formula  space group  case  functional  remark  result
2H-WS2  -  complex of H at an interstitial site and H at an interstitial site, 2H polytype, at the measured lattice, charge 0, C2h symmetry, local vibrational mode: the 4th highest of 5, mainly a rattling of the whole H2 molecule  r2SCAN meta-GGA  -  share of the mode's kinetic energy (on one of the defect's two H) 0.46; share of the mode's kinetic energy (on the other of the defect's two H) 0.45; angle of the motion from the c axis (for one of the defect's two H) 85 degrees
a-HfO2 with an OH site density of 6.7 sites/nm²  -  reaction O-[C4H12NSi]* + HfCl4 → O-HfCl3* + [C4H12NSi]Cl at a full inhibitor layer of bis(dimethylamino)dimethylsilane (bound by SiMe2(NMe2)2 + H* → SiC4H12N* + C2H7N; 1.7 per nm²), less one molecule per cell,, surface cell area 1.19 nm², p = 10 Pa  transition-state theory on r²SCAN+rVV10  not checked against measurements; from a constrained structure, not a true saddle; one patch of a glass that a learned potential made; other bonds change too; with estimated vibrations  log10 of the net rate per site in s⁻¹, ignoring competing reactions (150 °C) -9.1; log10 of the net rate per site in s⁻¹, ignoring competing reactions (250 °C) -4.9; log10 of the net rate per site in s⁻¹, ignoring competing reactions (350 °C) -2.0
amorphous indium gallium zinc oxide with an atomic ratio of In:Ga:Zn = 4:1:1  -  In atom (neighbours O at 2.09, 2.14, 2.23, 2.28 and 2.29 Å; H at 2.02 Å; nearest metal Zn at 3.14 Å; 2.02 Å from the defect) at an O vacancy holding one H (charge +1; as H on metal; the missing O was bonded to 3 In and 1 Ga; nearest metals In at 2.2 Å, In at 2.2 Å, In at 2.3 Å, Ga at 2.4 Å and In at 3.1 Å)  r²SCAN ΔSCF  not checked against measurements; a learned potential made the glass; without the cell's charged background, about 0.2 eV higher per unit of positive charge  core-level In 3d binding-energy shift (relative to its element's mean in the defect-free film) 0.14 eV
MnP-type NiSi  Pnma  Rh on Ni's site  RPBE  not checked against measurements  lowest principal value of the elastic dipole (positive if it expands the crystal) 3.2 eV; middle principal value of the elastic dipole (positive if it expands the crystal) 4.4 eV; highest principal value of the elastic dipole (positive if it expands the crystal) 5.5 eV
model SiOCH: methylated a-SiO2, 2.8 Si-CH3 nm⁻², 1.4 OH nm⁻²  -  reaction [C4H9O3P]H* + Ru(EtCp)2 → [C4H9O3P]Ru(EtCp)* + EtCpH (Ru(EtCp)2 = bis(ethylcyclopentadienyl)ruthenium) at a full inhibitor layer of butylphosphonic acid (bound by BuPO3H2 + OH* → PC4H10O3* + H2O; 0.7 per nm²), surface cell area 1.45 nm², p = 10 Pa  transition-state theory on r²SCAN+rVV10  not checked against measurements; one patch of a glass that a learned potential made; the slab may have a lower form; with estimated vibrations  Arrhenius activation energy of the reaction from the adsorbed state (250 °C) 1.95 eV; log10 of the prefactor of the reaction from the adsorbed state in s⁻¹ (250 °C) 13.2; log10 of the rate constant of the reaction from the adsorbed state in s⁻¹ (250 °C) -5.6; log10 of the reverse rate constant in s⁻¹ (250 °C) 5.3; Arrhenius activation energy of desorption of the gaseous product (250 °C) 1.26 eV; log10 of the prefactor of desorption of the gaseous product in s⁻¹ (250 °C) 19.2
thermal ALD of RhSi on Si-terminated MnP-type RhSi(011) (axes b < a < c) from RhF6, then SiH4  -  doses: 10 Pa for 2 s then 100 Pa for 10 s, with 5 s purges  a mean-field microkinetic model on optB88-vdW//rev-vdW-DF2 (worse than guessing on published processes)  this model missed its lab check; some by-products' volatility is assumed; saturation is unsure, as dense layers rebuild the surface; self-limited growth; the amount may depend on the film's assumed reach  net Rh growth per cycle (100 °C) 7.7 atoms/nm²; net Si growth per cycle (100 °C) 10 atoms/nm²; net Rh growth per cycle (200 °C) 10 atoms/nm²; net Si growth per cycle (200 °C) 14 atoms/nm²; net Rh growth per cycle (300 °C) 12 atoms/nm²; net Si growth per cycle (300 °C) 15 atoms/nm²
gas-phase dissociative electron attachment e⁻ + AlH2(NMe2) → AlH2 + NMe2⁻  -  -  ωB97M-V//ωB97X-D3(BJ)  not checked against measurements  thermochemical threshold energy at 0 K 3.65 eV
hydrogenated amorphous silicon carbonitride (SiCN:H) with 21% H (modelled as Si46N32C26H28)  -  one H2 molecule, at one cell's lowest site, centred 2.15 Å from the nearest atom of the undisturbed glass, closest contact H to H 2.15 Å  rev-vdW-DF2 on r²SCAN+rVV10 geometries  not checked against measurements; the glass is a bond-switching model; for the intact gas, which may also react with the glass  solution energy (from the free gas, negative if bound) -0.12 eV
otherwise clean Ge(001)-2×1, with one B atom as the first atom's partner in its dimer  -  reaction H* + H* → H2(g) (recombinative desorption) at neighbouring atoms of two dimers in one row (Ge-H and Ge-H), 2.56 nm² cell  HSE06-D3(BJ)//r²SCAN+rVV10  r2SCAN+rVV10 missed its lab check on barriers  activation barrier 1.69 eV; reverse barrier (from the adsorbed products) 0.68 eV
MoO2Cl2 adsorbed on fluorinated bixbyite In2O3(111), with 3.4 bridging F per nm²  -  coverage 0.56 per nm², intact  RPBE-D3//r²SCAN+rVV10  not checked against measurements; a bond of the surface opens  adsorption energy (negative if bound) -0.99 eV
atomic fluorine adsorbed as a layer on Mo(111)  -  slab cell with a surface area of 1.2 nm²  RPBE//rev-vdW-DF2  the surface itself rearranges  mean formation energy per adsorbate (17.5 per nm², against F2(g)) -3.13 eV; mean formation energy per adsorbate (20.0 per nm², against F2(g)) -3.06 eV
an O vacancy near the interface of amorphous HfO2 on amorphous InGaZn4O7  -  1.8 Å into the amorphous HfO2 from interface 2, total charge +2, reaction: H in the O vacancy + H on a nearby anion → the vacancy + H2  HISS + transition-state theory with a kT/h prefactor  one path at one site in one model; not checked against measurements  log10 of the zero-point-corrected forward rate per second (at 125 °C) -0.7; log10 of the zero-point-corrected forward rate per second (at 400 °C) 5.1
Hf2PbC MAX phase  -  at the r2SCAN equilibrium geometry  r²SCAN + SOC + Boltzmann transport with a constant mean free path  not checked against measurements  transverse orbital magnetoresistance Δρ/ρ (averaged over three axes, with field times mean free path at 100 T nm) 2.9 %; transverse orbital magnetoresistance Δρ/ρ (averaged over three axes, with field times mean free path at 1000 T nm) 91 %; longitudinal orbital magnetoresistance Δρ/ρ (averaged over three axes, with field times mean free path at 100 T nm) 0.53 %; longitudinal orbital magnetoresistance Δρ/ρ (averaged over three axes, with field times mean free path at 1000 T nm) 13 %
amorphous InGaZnO4  -  O atom (bonded to 1 In and 2 Ga; 2.62 Å from the defect) at interstitial H (charge +1; as a hydroxyl; nearest metals In at 2.4 Å, In at 2.6 Å, Ga at 2.9 Å, In at 3.0 Å and Ga at 3.1 Å)  HSE06 on r²SCAN geometries  such values missed their lab check; a learned potential made the glass; the sign means little, as η is near 1  quadrupole coupling C_Q of ¹⁷O -4.49 MHz
electron-impact ion-pair formation from gas-phase LuBr3 giving LuBr2⁺ and Br⁻  -  -  B2GP-PLYP-D3(BJ)//ωB97X-D3(BJ)  not checked against measurements  thermochemical threshold energy at 0 K 8.22 eV
hydroxyl-terminated α-Al2O3(0001) at a bridging OH coverage of 15.3 nm⁻²  -  Cl atom (bonded to Mo; one of 3 alike) of intact adsorbed MoOCl4, surface concentration Γ = 0.73 nm⁻²  r²SCAN ΔSCF on r²SCAN+rVV10 geometries  not checked against measurements; a bond of the surface opens; less sure, as electrons probably drifted into a level that the hole pulls down; a charge-transfer final state, so the main line may lie higher  core-level Cl 2p3/2 binding-energy shift (relative to Cl bonded to Mo in gaseous MoOCl4) -3.09 eV; final-state (screening) part of the Cl 2p3/2 shift (relative to Cl bonded to Mo in gaseous MoOCl4) -1.35 eV
Si0.5Ge0.5(100)-(2×1) surface, each dimer atom capped by one F  -  etch step H(g) → H (on its neighbour Si), with the surface's Ge-Si parted (the first reaction of H• near the Ge-Si back bond of (*Si)2(*SiF)GeF), at a site where one Si atom starts bonded to Si at 2.35, Ge at 2.39, Ge at 2.40, Ge at 2.40 Å, 1.22 nm² cell  rev-vdW-DF2//r²SCAN+rVV10  not checked against measurements; its electronic state is in doubt; one random arrangement of the alloy  reaction energy (from the separated reactants to the product) -1.39 eV
neutral Sc atom interacting with a neutral Ru atom in vacuum  -  head-on approach along the lowest potential curve found, at the stated c.m. energy  scalar-relativistic MP2  not checked against measurements; far from CCSD(T), as second order isn't enough  distance of closest approach (at 10 eV) 1.346 Å; distance of closest approach (at 30 eV) 1.208 Å
YF3(010)  -  reaction Y* + 3 F* + Ga(NMe2)3(g) → Y vacancy + YF2(NMe2)(g) + GaF(NMe2)2(g) at a top Y atom (originally bonded to 8 F), 1.66 nm² slab cell  ωB97M-V//r²SCAN+rVV10  r2SCAN+rVV10 missed its lab check on which materials etch  overall reaction energy per atom removed 7.37 eV
amorphous indium gallium zinc oxide with an atomic ratio of In:Ga:Zn = 1:3:2  -  O atom (neighbours Ga at 1.89 Å (which has 3 O), Zn at 1.98 Å (4 O), Zn at 2.06 Å (5 O), Zn at 2.08 Å (5 O); 2.72 Å from the defect) at an O vacancy (charge 0; the missing O was bonded to 3 Ga; nearest metals Ga at 1.4 Å, Ga at 1.6 Å, Ga at 3.3 Å, Zn at 3.3 Å and Zn at 3.3 Å)  HSE06 on r²SCAN geometries  such values missed their lab check; a learned potential made the glass  quadrupole coupling C_Q of ¹⁷O 3.22 MHz; field-gradient asymmetry η 0.30
one N atom replacing one O atom in amorphous In-Ga-Zn oxide (In:Ga:Zn atomic ratio 1:2:1)  -  at an O position whose bonds measured 1.82 and 1.87 Å to Ga and 2.08 Å to In before the defect was introduced  HISS  a learned potential made the glass; not checked against measurements, and a related check on crystals missed; one site in one model  transition level below conduction band (+1/-1) 1.61 eV; transition level above valence band (+1/-1) 2.07 eV
Cu  Fm-3m  substitutional-interstitial Si-H pair (Si on the Cu site), supercell size: 108 sites  r2SCAN meta-GGA  -  Si-H distance (in the most stable configuration found) 3.99 Å
amorphous Si2N2O  -  reaction Si-N + H2O → Si-OH + H-N of one molecule with one Si-N bond, mean over 3 typical bonds  r²SCAN on r²SCAN+rVV10 geometries  the same calculation in r2SCAN+rVV10 missed its lab check on reaction energies; a learned potential made the glass; at some sites the attacked bond doesn't fully break  reaction energy (from the free gas and the empty glass, negative if favourable) 1.07 eV
polar Pca2₁ Hf0.5Zr0.5O2 with anion-site N at 3.12% and charge-compensating O vacancies at 1.56% of the O sites  -  (001) film, in-plane biaxial strain +2%, a single quasi-random Hf16Zr16O61N2 configuration  DFT-LDA  not checked against measurements  mean static permittivity (at fixed strain) 24.6; static permittivity normal to the film (at fixed strain) 24.8; mean optical permittivity 5.42; static permittivity along the long axis a (at fixed strain) 21.8; static permittivity along b (at fixed strain) 27.2; static permittivity along the polar axis c (at fixed strain) 24.8
3C-GaP  -  Ru substituting for Ga, total spin moment of 1 μB in the 0 charge state and 2 μB in the -1 charge state  HISS  the spin is unsure; such values missed their lab check  relaxation energy (charge 0, from the geometry of charge -1) 0.22 eV; Huang Rhys factor (charge 0, from the geometry of charge -1) 11; effective phonon energy (charge 0, along the 0/-1 configuration coordinate) 19 meV; relaxation energy (charge -1, from the geometry of charge 0) 0.22 eV; Huang Rhys factor (charge -1, from the geometry of charge 0) 11; effective phonon energy (charge -1, along the 0/-1 configuration coordinate) 19 meV
p(2×2)-O/Ir(111) (0.25 ML, fcc hollow)  -  C atom (bonded to H and 2 C; C-C 1.36 to 1.47 Å; one of 2 alike) of intact adsorbed MgCp2, surface concentration Γ = 0.98 nm⁻²  r²SCAN+rVV10  partly dissociated, with a bond stretched by over 18%  bond length C-H 1.08 Å; height above the adsorbate-free surface's top heavy atom 1.7 Å
SiC  P63mc  cleavage on the (01-12) plane, 4H polytype, a cut that shares one atomic plane's atoms between the two sides, with C outermost on both sides  r2SCAN meta-GGA  this cut was chosen for its relaxed work, and a flat one may break fewer bonds  traction (at a rigid opening of 0.15 Å) 37.0 GPa; traction (at a rigid opening of 0.3 Å) 59.7 GPa; traction (at a rigid opening of 0.45 Å) 71.8 GPa; traction (at a rigid opening of 0.6 Å) 76.5 GPa; traction (at a rigid opening of 0.68 Å) 76.8 GPa; traction (at a rigid opening of 0.8 Å) 74.6 GPa
adsorbed CH3N(C)CH2 on W(110)  -  -  rev-vdW-DF2  -  shortest bond from adsorbate C to surface W 2.08 Å; shortest bond from adsorbate N to surface W 2.23 Å; longest C-N bond length within the adsorbate 1.49 Å; longest C-H bond length within the adsorbate 1.11 Å
amorphous indium gallium zinc oxide with an atomic ratio of In:Ga:Zn = 1:4:1  -  O atom (bonded to 2 Ga and 1 Zn; 3.42 Å from the defect) at an O vacancy (charge 0; the missing O was bonded to 3 Ga; nearest metals Ga at 1.6 Å, Ga at 1.7 Å, Ga at 2.4 Å, Ga at 2.8 Å and Ga at 3.2 Å)  HSE06 on r²SCAN geometries  such values missed their lab check; a learned potential made the glass  quadrupole coupling C_Q of ¹⁷O 5.29 MHz
LaIn3  Pm-3m  at the r2SCAN equilibrium geometry  LAK + Boltzmann transport with a constant mean free path  not checked against measurements  transverse orbital magnetoresistance Δρ/ρ (averaged over three axes, with field times mean free path at 100 T nm) 1.7 %; transverse orbital magnetoresistance Δρ/ρ (averaged over three axes, with field times mean free path at 1000 T nm) 39 %; longitudinal orbital magnetoresistance Δρ/ρ (averaged over three axes, with field times mean free path at 100 T nm) 1.3 %; longitudinal orbital magnetoresistance Δρ/ρ (averaged over three axes, with field times mean free path at 1000 T nm) 24 %
non-crystalline silicon oxycarbide containing 9 atom % C but no H (simulation cell Si42C10O64)  -  reaction Si-O + NH3 → Si-NH2 + H-O of one molecule with one Si-O bond, for one representative 1.66 Å Si–O bond, attacked Si coordinated by 3 O and 1 C, leaving O by 2 Si, Si–O–Si angle 129°  r²SCAN+rVV10  the glass is a bond-switching model  zero-point correction to the transition-state energy (relative to the free gas and the empty glass) 0.09 eV; zero-point correction to the reaction energy (from the free gas and the empty glass) 0.10 eV
bare CoSi2(111), ending in a Si-Co-Si trilayer  -  surface Si atom (bonded to 3 Co and 2 Si, and to Cl of the adsorbate; level with the adsorbate-free surface's top heavy atom) beside reacted SOCl2 (split into OS (on Co and Si) and 2 × Cl (on Co and Si)), coverage 0.91 per nm²  r²SCAN on r²SCAN+rVV10 geometries  other products may be lower  Bader charge of Si (ground state) 0.95 e; Bader charge of Si (with the core hole, counting its charge) 0.02 e